{"formula": "Bi3 cluster adsorbed on monolayer WSe2", "case": "lowest form found, unreacted with the surface", "xc": "DFT (PBEsol)", "remark": "the same calculation in r2SCAN+rVV10 missed its lab check", "binding energy per atom against isolated adatoms (positive if bound) [eV]": 1.74, "energy to detach one atom as an isolated adatom [eV]": 2.45, "binding energy per atom against free atoms (positive if bound) [eV]": 2.00}
{"formula": "the gas-phase reaction Si(CH3)3(N(CH3)2) + SiH3OH → Si(CH3)3(OSiH3) + HN(CH3)2", "case": "second reactant: a molecular model of a lone silanol, in its smallest model; surface modeled: silica", "xc": "ωB97X-D3(BJ)", "Si-O distance (new bond in the first product) [Å]": 1.66, "Si-O Mayer bond order (new bond in the first product)": 1.06, "Hirshfeld charge on the Si at the reaction site in the first product [e]": 0.46, "H-N distance (new bond in the second product) [Å]": 1.01, "H-N Mayer bond order (new bond in the second product)": 0.98}
{"formula": "the reaction Al(CH3CH(CH2)CH3)3(g) + 1/2 [NiCl2]2(g) → Ni(s) + Al(CH3CH(CH2)CH3)Cl2(g) + 2 CH3C(CH2)CH3(g) + H2(g)", "xc": "ωB97M-V with measured sublimation enthalpies", "remark": "this method missed its lab check", "reaction enthalpy at 298 K [eV]": -1.48}
{"formula": "bond scission in CH2NH2* giving CH2* and NH2* on C49-TiSi2(021) terminated by Si atoms (lattice constants a < c < b)", "xc": "r2SCAN+rVV10//rev-vdW-DF2", "remark": "the same calculation in rev-vdW-DF2 missed its lab check", "activation barrier from the adsorbed reactant [eV]": 1.61}
{"formula": "reaction MoH((CH3)3CN)2Cl* + H* → Mo((CH3)3CN)2Cl* + H2* on Mo(110)", "xc": "harmonic transition-state theory on optB88-vdW//rev-vdW-DF2", "remark": "the same calculation in rev-vdW-DF2 missed its lab check on barriers; a ligand is bound by another atom than usual; probably too high; only an estimate, as no saddle converged; further bonds break past the saddle", "log10 of the forward rate constant in s⁻¹ (200 °C, per site at unit coverages)": -1.1, "log10 of the forward rate constant in s⁻¹ (300 °C, per site at unit coverages)": 1.7, "log10 of the forward rate constant in s⁻¹ (400 °C, per site at unit coverages)": 3.7}
{"formula": "a-SiCN:H with 21 at.% H (modeled as Si46N32C26H28)", "case": "one N2 molecule, at one cell's bottleneck, in a ring of 11 Si, 5 C and 6 N atoms, centred 1.77 Å from the nearest atom of the undisturbed glass, closest contact N to H 2.08 Å", "xc": "PBE0-D3(BJ) on r2SCAN+rVV10 geometries", "remark": "not checked against measurements; the glass is a bond-switching model; for the intact gas, which may also react with the glass; the top is approximate, as no saddle converged", "barrier to permeation (highest point of the easiest path through the glass, relative to the free gas) [eV]": 0.58}
{"formula": "isolated neutral He–Fe diatomic system", "case": "lowest electronic state found, relative to the separate atoms", "xc": "scalar-relativistic CCSD(T)", "remark": "not checked against measurements", "interaction energy (0.25 Å apart) [eV]": 754.7, "interaction energy (0.3 Å apart) [eV]": 492.2, "interaction energy (0.35 Å apart) [eV]": 331.6, "interaction energy (0.4 Å apart) [eV]": 230.4, "interaction energy (0.45 Å apart) [eV]": 164.8, "interaction energy (0.5 Å apart) [eV]": 121.1}
{"formula": "aqueous half-reaction [CeF5(H2O)2]⁻ + e⁻ ⇌ [CeF5(H2O)]²⁻ + H2O", "xc": "ωB97M-V/SMD//B3LYP-D4 with 12 explicit outer waters", "remark": "the method's mean absolute error on like measurements is 0.19 V", "standard reduction potential vs SHE [V]": 0.67}
{"formula": "bare (110) face of NiAl", "case": "surface Ni atom (bonded to 6 Al and 3 Ni, and to S of the adsorbate; 0.1 Å below the adsorbate-free surface's top heavy atom; one of 2 alike) beside adsorbed atomic S, coverage 1.08 per nm²", "xc": "PBEsol ΔSCF on r2SCAN+rVV10 geometries", "remark": "its lab check passed, but had no case like this", "core-level Ni 2p3/2 binding energy (from the Fermi level, calibrated to one measured line) [eV]": 852.57, "core-level Ni 2p3/2 binding-energy shift (relative to the substrate's own line) [eV]": -0.30}
{"formula": "MgO", "sg": "Fm-3m", "case": "sodium substituting for magnesium, in its lowest form at each charge", "xc": "DD-r2SCAN", "remark": "not checked against measurements", "relaxation volume (charge -1, Fermi level at the valence band top) [Å³]": 5.3, "relaxation volume (charge -1, Fermi level at the conduction band bottom) [Å³]": -5.0, "slope of the formation energy with tensile biaxial strain in the (001) plane (charge -1, Fermi level at the valence band top) [meV/%]": -84, "slope of the formation energy with tensile strain under uniaxial stress along [110] (charge -1, Fermi level at the valence band top) [meV/%]": -39}
{"formula": "c-In2O3", "case": "yttrium substituting for indium, charge +1, spin 1/2, on the In site with 6 O at a mean 2.19 Å, about C2 symmetry, nucleus: In with 6 O at 2.16 to 2.24 Å, 2.24 Å from the atom with the most spin, mean of 2 alike", "xc": "hybrid DFT (HSE06)", "remark": "the isotropic part lacks core polarization", "isotropic ¹¹⁵In hyperfine coupling a [MHz]": -52.9, "axial ¹¹⁵In hyperfine coupling b (A∥ = a + 2b) [MHz]": -1.07}
{"formula": "interstitial F at the coincidence interface of Pnma NiSi(010) with two sheets of graphene", "case": "one solute atom per 1.13 nm², matched at 4:21 surface cells, rotated by 12.6°, graphene strained by 2.4% and 1%", "xc": "RPBE+D4", "remark": "the same calculation in r2SCAN missed its lab check; an idealized interface, with no sites tried inside the graphene", "Rice-Wang change in the work of separation per solute atom (negative if embrittling) (solute on the NiSi fracture surface) [eV]": -0.38}
{"formula": "low-density non-crystalline InGaZnO4 (mass density 4.75 g/cm³)", "case": "O atom (bonded to 2 In and 1 Zn; to 2 In and 2 Zn without the defect; 2.69 Å from the defect) at interstitial H (charge +1; as a hydroxyl; nearest metals Zn at 2.5 Å, Ga at 2.6 Å, Zn at 2.6 Å, In at 2.6 Å and In at 2.8 Å)", "xc": "LAK on r2SCAN geometries", "remark": "such values missed their lab check; a learned potential made the glass", "quadrupole coupling C_Q of ¹⁷O [MHz]": 4.38}
{"formula": "gaseous BMeBr", "case": "name: bromo(methyl)boron", "xc": "ωB97X-D3(BJ)", "Hirshfeld charge on the B atom [e]": 0.08, "Hirshfeld charge on the methyl ligand [e]": -0.03, "Hirshfeld charge on the Br atom [e]": -0.05, "Hirshfeld spin population on the B atom": 0.74, "Hirshfeld spin population on the methyl ligand": 0.12, "Hirshfeld spin population on the Br atom": 0.14}
{"formula": "HfSiO4", "sg": "I4_1/amd", "case": "hafnium vacancy defect, net spin 0 μB at charge 0 and 1 μB at charge -1", "xc": "HISS", "remark": "a lower electronic state was found; one charge is never the lowest (negative U); such values missed their lab check", "vertical emission energy if radiative (electron capture at charge 0) [eV]": 0.42, "vertical photoionization energy (hole release from charge 0) [eV]": 7.78}
{"formula": "gas-phase dissociative attachment (e + B(NH2)2 → NH2⁻ + B(NH2))", "xc": "CCSD(T)//ωB97X-D3(BJ)", "remark": "not checked against measurements", "thermochemical threshold energy at 0 K [eV]": 3.06}
{"formula": "amorphous SiO2 with 4.1 OH/nm²", "case": "reaction O-H* + SiMe2(NMe2)2 → O-SiMe(NMe2)2* + CH4 (first ligand exchange), 1.45 nm² cell", "xc": "HSE06-D3(BJ)//r2SCAN+rVV10", "remark": "not checked against measurements; one patch of a glass that a learned potential made", "adsorption energy before reaction (negative if bound) [eV]": -1.24, "reaction energy (from the separated reactants to the separated products) [eV]": -2.18}
{"formula": "gas-phase reaction Ru(EtCp)(dmpd) + Si(NH2)4 → Ru(NHSi(NH2)3)(EtCp) + Hdmpd", "case": "second reactant: a molecular model of an amino group; surface modeled: silicon nitride; Hdmpd: 2,4-dimethyl-1,3-pentadiene, dmpd: 2,4-dimethylpentadienyl", "xc": "transition-state theory with Eckart tunneling on r2SCAN-D4//ωB97X-D3(BJ)", "remark": "not checked against measurements", "log10 of the rate constant in cm³ molecule⁻¹ s⁻¹ (100 °C, high-pressure limit)": -26.5, "log10 of the rate constant in cm³ molecule⁻¹ s⁻¹ (200 °C, high-pressure limit)": -24.3, "log10 of the rate constant in cm³ molecule⁻¹ s⁻¹ (300 °C, high-pressure limit)": -22.8, "log10 of the rate constant in cm³ molecule⁻¹ s⁻¹ (400 °C, high-pressure limit)": -21.7}
{"formula": "elementary step *HCl → *Cl + *H on the Al/Sc-terminated (111) surface of Al3Sc", "xc": "RPBE//rev-vdW-DF2", "remark": "not checked against measurements", "reaction energy (each species adsorbed separately) [eV]": -1.61}
{"formula": "O vacancy near the Al2O3/As-terminated In0.5Ga0.5As(001) interface", "case": "1.8 Å into the amorphous Al2O3 from interface 1, the upper As-terminated (001) face of In0.5Ga0.5As against Al2O3, total charge +1, reaction: H in the O vacancy → the vacancy + H on a nearby anion", "xc": "HISS + transition-state theory with a kT/h prefactor", "remark": "one path at one site in one model; an end point may not be fully relaxed; may include a change elsewhere in the stack; more than one step, with one saddle converged; not checked against measurements", "log10 of the zero-point-corrected forward rate per second (at 125 °C)": -4.5, "log10 of the zero-point-corrected forward rate per second (at 400 °C)": 2.9}
{"formula": "zincblende GaP", "sg": "F-43m", "case": "fluorine substituting for phosphorus, neutral, F relaxed off the site, like an interstitial beside a vacancy", "xc": "hybrid DFT (HSE06)", "distance from F to Ga (the 2 nearest Ga among the neighbors of F and of its starting site) [Å]": 2.02, "stretching force constant between F and Ga (the 2 nearest Ga among the neighbors of F and of its starting site) [eV/Å²]": 2.5, "distance from F to Ga (the 3rd to 4th nearest Ga among the neighbors of F and of its starting site) [Å]": 2.93, "stretching force constant between F and Ga (the 3rd to 4th nearest Ga among the neighbors of F and of its starting site) [eV/Å²]": 0.1}
{"formula": "gas-phase dissociative electron attachment e⁻ + Y(tBu)Cl2 → Y(tBu)Cl + Cl⁻", "xc": "ωB97M-V//ωB97X-D3(BJ)", "remark": "not checked against measurements", "thermochemical threshold energy at 0 K [eV]": 1.87}
{"formula": "Si vacancy near the interface of HfO2/SiO2 on Si0.75Ge0.25(001) strained to Si", "case": "7.3 Å into the Si0.75Ge0.25 from interface 1, the upper (001) face of Si0.75Ge0.25 against SiO2, at a site bonded to 2 Ge + 2 Si, Fermi level at the VBM of Si0.75Ge0.25, against Si", "xc": "hybrid DFT (HSE06)", "remark": "one site in one model; a charge may be bound only by the small cell; an unsure charge correction; not checked against measurements", "formation energy (charge -4) [eV]": 3.55}
{"formula": "polar o-Hf0.5Zr0.5O2 with 6.25% of the cations replaced by Sc and 1.56% of the O sites left vacant as compensation", "case": "(111) film at +3% biaxial strain, one quasi-random Hf15Zr15Sc2O63 cell, uniform polarization reversal with the polar and spacer layers swapping roles", "xc": "HSE06 on r2SCAN+rVV10 geometries", "remark": "not checked against measurements; the band's highest image may be no saddle; may be too low, as this method's own top may lie elsewhere", "switching barrier [meV per formula unit]": 15.2}
{"formula": "scission of surface-bound CH3CH(CH)NC(CH3)NCH(CH3)CH3 into surface-bound CH3CH(CH3)NC(CH3)N and CH3CHCH on the Al/Co termination of CoAl(110)", "xc": "harmonic transition-state theory on RPBE//rev-vdW-DF2", "remark": "the program warned about an electronic state", "log10 of the forward rate constant in s⁻¹ (200 °C)": 5.9, "log10 of the forward rate constant in s⁻¹ (300 °C)": 7.3, "log10 of the forward rate constant in s⁻¹ (400 °C)": 8.2, "log10 of the backward rate constant in s⁻¹ (300 °C, per site at unit coverages)": -4.3}
{"formula": "water-solvated [Co(C2H4NO2)2(H2O)2] complex", "case": "octahedral, quartet, ligand bound by 2 amine N and 2 carboxyl O; ligand, in any protonation state: glycinate", "xc": "ωB97M-V/SMD//B3LYP-D4 with no outer waters", "intrinsic atomic orbital charge on Co [e]": 1.38, "mean intrinsic atomic orbital charge per glycinate ligand [e]": -0.76, "mean intrinsic atomic orbital charge per water ligand [e]": 0.08, "intrinsic atomic orbital charge on the most positive H [e]": 0.429, "spin population on Co": 2.77}
{"formula": "Si0.5Ge0.5(100), with OH on each dimer's Si and H on its Ge, on alternate sides of the row", "case": "C atom (in C5H8O2; bonded to O and 2 C, and to Ge of the surface) of reacted acetylacetone (enol) (inserted into a surface Ge-Si bond), coverage 0.82 per nm²", "xc": "r2SCAN ΔSCF on r2SCAN+rVV10 geometries", "remark": "not checked against measurements; one random arrangement of the alloy; other products may be lower", "core-level C 1s binding-energy shift (relative to C bonded to O and 2 C in gaseous Hacac, 1.25, 1.43 and 1.50 Å from its heavy neighbours) [eV]": -2.40, "initial-state part of the C 1s shift (relative to C bonded to O and 2 C in gaseous Hacac, 1.25, 1.43 and 1.50 Å from its heavy neighbours) [eV]": 0.01, "final-state (screening) part of the C 1s shift (relative to C bonded to O and 2 C in gaseous Hacac, 1.25, 1.43 and 1.50 Å from its heavy neighbours) [eV]": -2.41}
{"formula": "gas-phase dissociation InMe2(SH)⁻ → InMe(SH)⁻ + CH3", "xc": "ωB97M-V//ωB97X-D3(BJ)", "remark": "not checked against measurements", "dissociation energy at 0 K [eV]": 1.41}
{"formula": "a parallel bilayer of GaSe-type AlTe on InSe in AbbA BccB stacking", "case": "sites lettered from the bottom, anions in capitals, strained to a common lattice", "xc": "optB86b-vdW", "remark": "not checked against measurements; sensitive to the choice of valence shells", "interlayer spacing between the facing atomic planes [Å]": 3.228}
{"formula": "water-solvated [Ta(NO3)(OH)4(H2O)] complex", "case": "distorted octahedral, singlet, ligand bound by 1 O; ligand, in any protonation state: nitrate", "xc": "ωB97M-V/SMD//B3LYP-D4 with no outer waters", "HOMO energy [eV]": -10.765, "LUMO energy (may be a diffuse state) [eV]": 0.548, "continuum solvation energy [kJ/mol]": -121.2, "dipole moment [D]": 8.96}
{"formula": "non-crystalline Ga-Zn oxide of metal composition Ga:Zn = 5:1", "case": "Ga atom (neighbours O at 1.87, 1.91, 2.01 and 2.17 Å; nearest metal Ga at 2.73 Å; 1.85 Å from the defect) with the most spin in its sphere at an O vacancy holding one H (charge 0; as H on metal; the missing O was bonded to 3 Ga and 1 Zn; nearest metals Ga at 1.6 Å, Ga at 1.9 Å, Ga at 2.3 Å, Zn at 2.7 Å and Ga at 3.4 Å)", "xc": "LAK on r2SCAN geometries", "remark": "not checked against measurements; a learned potential made the glass; the isotropic part lacks core polarization; this form is never the stable one in HSE06", "isotropic ⁶⁹Ga hyperfine coupling [MHz]": 2197, "principal ⁶⁹Ga hyperfine value (smallest in size) [MHz]": 2126, "principal ⁶⁹Ga hyperfine value (middle in size) [MHz]": 2129, "principal ⁶⁹Ga hyperfine value (largest in size) [MHz]": 2337}
{"formula": "amorphous Si2N2O with 1.7 NH2, 3.4 OH and 3.4 NH per nm²", "case": "Mo(CO)6 adsorbed, 1.18 nm² cell, gas at 10 Pa", "xc": "transition-state theory on optB88-vdW//r2SCAN+rVV10", "remark": "not checked against measurements; one patch of a glass that a learned potential made; the slab has a lower form", "log10 of the equilibrium fractional coverage by the intact molecule, ignoring reactions (250 °C)": -6.7}